zinc-blende AlAs (F-43m), Li on Al's site, charge -2; DFT (PBEsol); distance from Li to As (the 4 nearest As): 2.43 Å; stretching force constant between Li and As (the 4 nearest As): 3.1 eV/Å²